First-principles data

[r²SCAN+U] rhombohedral Sr3ScCrO6 in R-3c, absolute temperature 600 K: cubic forces at classical thermal displacements percent of harmonic = 18, four phonon percent of heat carrying phonons scattering = 11, tunnelling percent of conductivity = 22
[r²SCAN] SrCaCuO3 in C2/m, at 600 K: cubic forces at classical thermal displacements percent of harmonic = 24, four phonon percent of heat carrying phonons scattering = 9, tunnelling percent of conductivity = 16
[r²SCAN+rVV10] monoclinic ordered MnSe1.5S0.5 in Pm, absolute temperature 600 K: cubic forces at classical thermal displacements percent of harmonic = 26, four phonon percent of heat carrying phonons scattering = 9, tunnelling percent of conductivity = 1
[r²SCAN] monoclinic YBi2InO6 in P2_1/c, absolute temperature 600 K: cubic forces at classical thermal displacements percent of harmonic = 23, four phonon percent of heat carrying phonons scattering = 23, tunnelling percent of conductivity = 32
[r²SCAN] Tb3CuSnS7 in P63, at 600 K: cubic forces at classical thermal displacements percent of harmonic = 26, four phonon percent of heat carrying phonons scattering = 14, tunnelling percent of conductivity = 33
[r²SCAN] trigonal BaZn(SO4)2 in P-3, absolute temperature 300 K: cubic forces at classical thermal displacements percent of harmonic = 13, four phonon percent of heat carrying phonons scattering = 15, tunnelling percent of conductivity = 17
[r²SCAN] cubic ordered Mg0.125Zn0.875Se in F-43m, absolute temperature 600 K: cubic forces at classical thermal displacements percent of harmonic = 29, four phonon percent of heat carrying phonons scattering = 25
[r²SCAN] monoclinic SmSnF7 in P2_1/c, absolute temperature 300 K: cubic forces at classical thermal displacements percent of harmonic = 18, four phonon percent of heat carrying phonons scattering = 12, tunnelling percent of conductivity = 22
[r²SCAN] monoclinic ZnSnAsP in Cc, absolute temperature 600 K: cubic forces at classical thermal displacements percent of harmonic = 24, four phonon percent of heat carrying phonons scattering = 17, tunnelling percent of conductivity = 1
[r²SCAN+rVV10] monoclinic MnIn2Se2S2 in C2, absolute temperature 600 K: cubic forces at classical thermal displacements percent of harmonic = 30, four phonon percent of heat carrying phonons scattering = 20, tunnelling percent of conductivity = 4
[r²SCAN] triclinic SrGa2(P2O7)2 in P-1, absolute temperature 300 K: cubic forces at classical thermal displacements percent of harmonic = 13, four phonon percent of heat carrying phonons scattering = 11, tunnelling percent of conductivity = 12
[r²SCAN+rVV10] hexagonal ordered WSe1.5S0.5 in P-6m2, absolute temperature 600 K: cubic forces at classical thermal displacements percent of harmonic = 17, four phonon percent of heat carrying phonons scattering = 6, tunnelling percent of conductivity = 0.00
[r²SCAN+rVV10] monoclinic BiSbTe3 in P2_1/m, absolute temperature 300 K: cubic forces at classical thermal displacements percent of harmonic = 22, four phonon percent of heat carrying phonons scattering = 9, tunnelling percent of conductivity = 20
[r²SCAN] monoclinic LuBiO4 in C2/c, absolute temperature 300 K: cubic forces at classical thermal displacements percent of harmonic = 16, four phonon percent of heat carrying phonons scattering = 7, tunnelling percent of conductivity = 10
[r²SCAN+U] CoGa2TiO6 in R3, at 600 K: cubic forces at classical thermal displacements percent of harmonic = 21, four phonon percent of heat carrying phonons scattering = 13, tunnelling percent of conductivity = 24
[r²SCAN+U] low-temperature 2H-barium manganite, absolute temperature 600 K: cubic forces at classical thermal displacements percent of harmonic = 21, four phonon percent of heat carrying phonons scattering = 22, tunnelling percent of conductivity = 11
[r²SCAN+rVV10] rhombohedral CdIn4P4Se in R3m, absolute temperature 600 K: cubic forces at classical thermal displacements percent of harmonic = 26, four phonon percent of heat carrying phonons scattering = 34, tunnelling percent of conductivity = 2
[r²SCAN] SrPdIrO6 in P-31c, at 300 K: cubic forces at classical thermal displacements percent of harmonic = 14, four phonon percent of heat carrying phonons scattering = 5, tunnelling percent of conductivity = 3
[r²SCAN+rVV10] Cs2AgTaS4 in Fddd, at 300 K: cubic forces at classical thermal displacements percent of harmonic = 20, four phonon percent of heat carrying phonons scattering = 25, tunnelling percent of conductivity = 23
[r²SCAN+rVV10] monoclinic MnGeS3 in P2_1/c, absolute temperature 300 K: cubic forces at classical thermal displacements percent of harmonic = 18, four phonon percent of heat carrying phonons scattering = 13, tunnelling percent of conductivity = 8
[r²SCAN+rVV10] monoclinic HfSnS4 in P2/m, absolute temperature 600 K: cubic forces at classical thermal displacements percent of harmonic = 25, four phonon percent of heat carrying phonons scattering = 20, tunnelling percent of conductivity = 9
[r²SCAN] perovskite copper selenite in Pnma, absolute temperature 600 K: cubic forces at classical thermal displacements percent of harmonic = 23, four phonon percent of heat carrying phonons scattering = 11, tunnelling percent of conductivity = 16
[r²SCAN] monoclinic Sr2YbNbO6 in P2_1/c, absolute temperature 600 K: cubic forces at classical thermal displacements percent of harmonic = 22, four phonon percent of heat carrying phonons scattering = 16, tunnelling percent of conductivity = 35
[r²SCAN] trigonal RbGaPH in P3m1, absolute temperature 300 K: cubic forces at classical thermal displacements percent of harmonic = 21, four phonon percent of heat carrying phonons scattering = 15, tunnelling percent of conductivity = 3
[r²SCAN+rVV10] hexagonal SbPoCl in P6_3mc, absolute temperature 300 K: cubic forces at classical thermal displacements percent of harmonic = 19, four phonon percent of heat carrying phonons scattering = 12, tunnelling percent of conductivity = 6
[r²SCAN+U] tetragonal CrSnIrO6 in P4_2nm, absolute temperature 600 K: cubic forces at classical thermal displacements percent of harmonic = 19, four phonon percent of heat carrying phonons scattering = 4, tunnelling percent of conductivity = 3
[r²SCAN] orthorhombic TmCuB5O10 in Ibam, absolute temperature 600 K: cubic forces at classical thermal displacements percent of harmonic = 18, four phonon percent of heat carrying phonons scattering = 19, tunnelling percent of conductivity = 31
[r²SCAN] C40 chromium disilicide, absolute temperature 300 K: cubic forces at classical thermal displacements percent of harmonic = 11, four phonon percent of heat carrying phonons scattering = 5, tunnelling percent of conductivity = 1
[r²SCAN] monoclinic copper niobate, absolute temperature 600 K: cubic forces at classical thermal displacements percent of harmonic = 21, four phonon percent of heat carrying phonons scattering = 16, tunnelling percent of conductivity = 37
[r²SCAN+U] monoclinic Sr2CoRuO6 in C2/m, absolute temperature 300 K: cubic forces at classical thermal displacements percent of harmonic = 16, four phonon percent of heat carrying phonons scattering = 11, tunnelling percent of conductivity = 11
[r²SCAN] YCrOTe2 in C2/m, at 300 K: cubic forces at classical thermal displacements percent of harmonic = 18, four phonon percent of heat carrying phonons scattering = 6, tunnelling percent of conductivity = 4
[r²SCAN] tetragonal La2Ag2O2TeSe in P4mm, absolute temperature 300 K: cubic forces at classical thermal displacements percent of harmonic = 18, four phonon percent of heat carrying phonons scattering = 14, tunnelling percent of conductivity = 12